First-principles data

Calculations on TmPaO$_4$ (P4/mmm, tetragonal) with DFT-HSE06 (remark: 4f levels left out) yield a calculated band gap of 4.1 eV. Calculations on a chromium dopant on a silicon site (Cr$_\text{Si}$) in 6H-SiC (P6$_3$mc, hexagonal) with the study of a defect in DD-RSH-CAM (with r2SCAN's lattice and size correction) yield a defect's acceptor level by DD-RSH-CAM, above the valence-band top of 2.25 eV and a defect's deepest level by DD-RSH-CAM, from the nearer band edge of 0.90 eV. Calculations on TbCuW$_2$O$_8$ (P$\bar{1}$, triclinic) with DFT-r2SCAN yield a density of 8.04 g/cm³ and an energy above competing phases of 19 meV/atom. With DFT-r2SCAN, we obtain for MgAg$_3$In$_3$ (R$\bar{3}$m, rhombohedral) a density of 7.81 g/cm³, an energy above competing phases of 93 meV/atom, a cohesive energy of 2.53 eV/atom and a states at Fermi level of 0.28 per eV per atom.